First-principles data

formula  system  functional  remark  quadrupole coupling C_Q of ¹¹⁵In [MHz]
amorphous InGaZnO4 (a-InGaZnO4)  In atom (bonded to 6 O; 3.53 Å from the defect) at interstitial H (charge -1; as a hydroxyl; nearest metals Ga at 2.2 Å, Ga at 2.5 Å, Ga at 2.7 Å, Zn at 2.8 Å and In at 3.0 Å)  LAK on r2SCAN geometries  such values missed their lab check, which had only other elements; a learned potential made the glass; metals trap two of the electrons, and in HSE06 such forms are almost never as stable as charge +1; includes a lasting rearrangement of the glass  -133